Computed values

According to ωB97X-D3(BJ), gaseous RuH(NHSi(OSiH3)3)(dmbd)(CO)2 (dmbd: 2,3-dimethylbutadiene) has a μ_tot of 5.32 D.

At the scalar-relativistic r2SCAN level, the sodium–lead neutral-atom pair in isolation (sign convention: + for a positive Pb end, state: lowest found) shows a dipole at 0.6 Å internuclear separation of 2.12 D, a dipole at 0.7 Å internuclear separation of 2.27 D, a dipole at 0.8 Å internuclear separation of -0.48 D, a dipole at 0.9 Å internuclear separation of -2.79 D, a dipole at 1 Å internuclear separation of -4.05 D and a dipole at 1.1 Å internuclear separation of -0.62 D.